Simulation summary

compound & symmetry & system & theory & remark & bulk modulus [GPa] & experiment \\
\hline
Cd2ZnHgTe4 & Pmm2 & - & MACE-MPA-0 (machine-learned potential) & - & 37 & - \\
LiIr$_2$AgO$_6$ & R3 & - & MACE-MPA-0 (machine-learned potential) & - & 160 & - \\
Ti$_4$CrMoCo$_2$ & P4/mmm & - & r2SCAN & - & 141 & - \\
ZrTe2 & R-3m & - & rev-vdW-DF2 & - & 25 & - \\
Pb3MgHg2Te6 & Cmmm & - & MACE-MPA-0 (machine-learned potential) & - & 37 & - \\
AgCdSbS$_4$ & C2 & C2 ordering & MACE-MPA-0 (machine-learned potential) & doubtful: it relaxed to a cell whose proportions differ from the given one's by over 8% & 14 & - \\
ScPt$_2$Ga & P4/mmm & - & r2SCAN & - & 166 & - \\
Co$_2$AuCuSn$_4$ & P-3m1 & - & PBEsol & - & 118 & - \\
C$_6$H$_{11}$NO$_5$ & P1 & - & r²SCAN+D3(BJ) & - & 23 & - \\
CO2 & Cmce & - & LDA & - & 16 & CO2 (I, Pa-3): bulk modulus = 6.1 GPa \\
MgCd$_2$Sn$_2$Se$_5$ & R-3m & - & SevenNet-l3i5 (machine-learned potential) & - & 57 & - \\
LiMgPtPb & F-43m & - & r2SCAN & - & 81 & - \\
Cu$_4$Rh & I4/m & - & SevenNet-l3i5 (machine-learned potential) & - & 169 & - \\
Y$_2$Pb & P4/nmm & lattice fixed to that of Y$_2$Sb & PET-MAD-S 1.6 (machine-learned potential) & - & 66 & - \\
Ba2IrPtIn4 & Amm2 & - & PET-OMat-S (machine-learned potential) & - & 47 & - \\
AgInTe$_2$ & I-42d & - & PET-OMat-S (machine-learned potential) & - & 36 & bulk modulus = 29.6 GPa (chalcopyrite) \\